Simulation summary

## ZrAsSe (Immm, #71)
DFT-PBEsol results
formation energy: -1.18 eV per atom

## rubidium tribromide (P-1, #2)
DFT (LDA) results
formation energy: -1.27 eV per atom
lab value: RbBr3 (Pnma): formation enthalpy -100 kcal/mol (298 K)

## CaYNi2 (P4/mmm)
BLYP results
remark: doubtful: it includes the strain energy of another functional's geometry
formation energy: -0.33 eV per atom

## K3AuS2 (R-3c)
PET-OMAD-S (machine-learned potential) results
formation energy: -0.97 eV per atom

## Pt3SSe5 (R3, #146)
optB88-vdW results
formation energy: -0.39 eV per atom

## SnPb4Te5 (I4/mmm, #139)
optB88-vdW results
formation energy: -0.47 eV per atom

## Cu4NbIn (F-43m, #216)
SCAN results
remark: doubtful: it includes the strain energy of another functional's geometry
formation energy: 0.07 eV per atom

## ScMgRbCl6 (P312, #149)
PET-OMAD-S (machine-learned potential) results
formation energy: -2.09 eV per atom